Computed values

| crystal | symmetry | case | experiment | theory | result |
|---|---|---|---|---|---|
| NiSi3 | No. 166 | - | - | r2SCAN meta-GGA | mass density 4.17 g cm⁻³; energy above the convex hull of competing phases 200 meV atom⁻¹; atomization energy per atom 4.73 eV atom⁻¹; Fermi-level density of states 0.36 per eV per atom |
| Ru2Fe2Li2O9 | No. 60 | - | - | r2SCAN meta-GGA | mass density 5.26 g cm⁻³; energy above the convex hull of competing phases 26 meV atom⁻¹; atomization energy per atom 4.90 eV atom⁻¹ |
| Ti3AlN5 | No. 55 | - | - | r2SCAN meta-GGA | mass density 4.66 g cm⁻³; energy above the convex hull of competing phases 169 meV atom⁻¹; atomization energy per atom 6.14 eV atom⁻¹; Fermi-level density of states 0.03 per eV per atom |
| ZrZnBi2O6 | No. 4 | - | - | r2SCAN+rVV10 | mass density 7.99 g cm⁻³; energy above the convex hull of competing phases 79 meV atom⁻¹; atomization energy per atom 5.05 eV atom⁻¹ |
| Sr5GeAs2 | Cmc21 | no spin | - | r2SCAN meta-GGA | mass density 4.18 g cm⁻³; atomization energy per atom 3.39 eV atom⁻¹ |
| SnPtSe3 | No. 62 | - | - | rev-vdW-DF2 | mass density 7.84 g cm⁻³; energy above the convex hull of competing phases 44 meV atom⁻¹; Fermi-level density of states 0.15 per eV per atom |
| layered MnLi2O3 | - | - | density = 3.9 g/cm³ (monoclinic) | r2SCAN+U | mass density 3.93 g cm⁻³ |
| MgZnGeO3 | P-1 | - | - | r2SCAN meta-GGA | mass density 4.37 g cm⁻³; atomization energy per atom 4.48 eV atom⁻¹ |
| Pd8V3Ti | No. 47 | - | - | r2SCAN meta-GGA | mass density 9.98 g cm⁻³; energy above the convex hull of competing phases 32 meV atom⁻¹; atomization energy per atom 4.68 eV atom⁻¹; Fermi-level density of states 0.69 per eV per atom |
| CoGaTaS5 | R3m | - | - | r2SCAN+rVV10 | mass density 5.34 g cm⁻³; energy above the convex hull of competing phases 60 meV atom⁻¹; atomization energy per atom 4.79 eV atom⁻¹; Fermi-level density of states 0.31 per eV per atom |
| Mn2Y2Te5 | No. 8 | - | - | r2SCAN+rVV10 | mass density 5.18 g cm⁻³; energy above the convex hull of competing phases 22 meV atom⁻¹; atomization energy per atom 4.29 eV atom⁻¹ |
| TaInF3 | No. 2 | - | - | r2SCAN meta-GGA | mass density 6.53 g cm⁻³; energy above the convex hull of competing phases 43 meV atom⁻¹; atomization energy per atom 5.06 eV atom⁻¹; Fermi-level density of states 0.09 per eV per atom |
| Os4Cu3O12 | No. 204 | - | - | r2SCAN+U | mass density 9.38 g cm⁻³; energy above the convex hull of competing phases 20 meV atom⁻¹; Fermi-level density of states 0.44 per eV per atom |
| MoSi2O7 | No. 100 | - | - | r2SCAN+rVV10 | mass density 2.91 g cm⁻³; energy above the convex hull of competing phases 74 meV atom⁻¹; atomization energy per atom 6.15 eV atom⁻¹ |
| MoCsN2 | No. 227 | - | - | r2SCAN meta-GGA | mass density 5.20 g cm⁻³; energy above the convex hull of competing phases 6 meV atom⁻¹; atomization energy per atom 4.56 eV atom⁻¹; Fermi-level density of states 0.35 per eV per atom |
| Al3CoFe | No. 107 | - | - | r2SCAN meta-GGA | mass density 5.37 g cm⁻³; energy above the convex hull of competing phases 31 meV atom⁻¹; atomization energy per atom 4.37 eV atom⁻¹; Fermi-level density of states 0.24 per eV per atom |
| Eu2Y2Se5 | C2/m | - | - | r2SCAN meta-GGA | mass density 5.47 g cm⁻³; energy above the convex hull of competing phases 18 meV atom⁻¹; atomization energy per atom 5.06 eV atom⁻¹; Fermi-level density of states 0.11 per eV per atom |
| In2NiO5 | No. 14 | - | - | r2SCAN+U | mass density 6.62 g cm⁻³; energy above the convex hull of competing phases 231 meV atom⁻¹ |
| MnRhO5Se | No. 14 | - | - | r2SCAN+U+rVV10 | mass density 5.84 g cm⁻³; energy above the convex hull of competing phases 30 meV atom⁻¹ |
| sulvanite-type Cu3TaSe4 | P-43m | - | - | r2SCAN+rVV10 | mass density 6.45 g cm⁻³; energy above the convex hull of competing phases -67 meV atom⁻¹; atomization energy per atom 4.51 eV atom⁻¹ |
| Mg2SnS4 | I-4 | - | Mg2SnS4 (orthorhombic, Pnma): density = 3.237 g/cm³ (single crystal, calculated from X-ray cell) | r2SCAN+rVV10 | mass density 2.89 g cm⁻³; atomization energy per atom 3.87 eV atom⁻¹ |
| Ag5PO4 | No. 31 | - | - | r2SCAN+rVV10 | mass density 7.76 g cm⁻³; energy above the convex hull of competing phases -12 meV atom⁻¹; atomization energy per atom 4.09 eV atom⁻¹; Fermi-level density of states 0.06 per eV per atom |
| FeNi6O7 | No. 194 | - | - | r2SCAN+U | mass density 6.66 g cm⁻³; energy above the convex hull of competing phases 41 meV atom⁻¹ |
| CoNiSeS3 | No. 4 | - | - | r2SCAN meta-GGA | mass density 5.25 g cm⁻³; energy above the convex hull of competing phases 34 meV atom⁻¹; atomization energy per atom 3.85 eV atom⁻¹; Fermi-level density of states 0.24 per eV per atom |
| Bi4Ni4Zr3 | No. 215 | - | - | r2SCAN meta-GGA | mass density 9.43 g cm⁻³; energy above the convex hull of competing phases 36 meV atom⁻¹; atomization energy per atom 4.47 eV atom⁻¹ |
| α-quartz silicon dioxide | No. 152 | - | density = 2.6 g/cm³ (α-quartz, single crystal), cohesive energy = 1857 kJ/mol (α-quartz, 298 K, atomisation enthalpy at 25 °C) | r2SCAN meta-GGA | mass density 2.63 g cm⁻³; energy above the convex hull of competing phases -390 meV atom⁻¹; atomization energy per atom 6.47 eV atom⁻¹ |
| Zr3HfC2 | No. 187 | - | - | r2SCAN meta-GGA | mass density 7.84 g cm⁻³; energy above the convex hull of competing phases 89 meV atom⁻¹; atomization energy per atom 7.11 eV atom⁻¹; Fermi-level density of states 0.41 per eV per atom |
| RuNb2MgSe6 | No. 31 | - | - | r2SCAN+rVV10 | mass density 6.59 g cm⁻³; energy above the convex hull of competing phases 80 meV atom⁻¹; atomization energy per atom 4.75 eV atom⁻¹; Fermi-level density of states 0.19 per eV per atom |
| Au5Ag24 | No. 217 | - | - | r2SCAN meta-GGA | mass density 11.58 g cm⁻³; energy above the convex hull of competing phases 90 meV atom⁻¹; atomization energy per atom 2.91 eV atom⁻¹; Fermi-level density of states 0.25 per eV per atom |
| BiSbF | No. 12 | - | - | r2SCAN+rVV10 | mass density 7.94 g cm⁻³; energy above the convex hull of competing phases 43 meV atom⁻¹; atomization energy per atom 3.23 eV atom⁻¹; Fermi-level density of states 0.11 per eV per atom |
| Al3MgO | No. 129 | - | - | r2SCAN meta-GGA | mass density 2.94 g cm⁻³; energy above the convex hull of competing phases 58 meV atom⁻¹; atomization energy per atom 4.20 eV atom⁻¹; Fermi-level density of states 0.24 per eV per atom |
| Ti2BaSe5 | No. 11 | - | - | r2SCAN meta-GGA | mass density 4.98 g cm⁻³; energy above the convex hull of competing phases 65 meV atom⁻¹; atomization energy per atom 4.53 eV atom⁻¹; Fermi-level density of states 0.41 per eV per atom |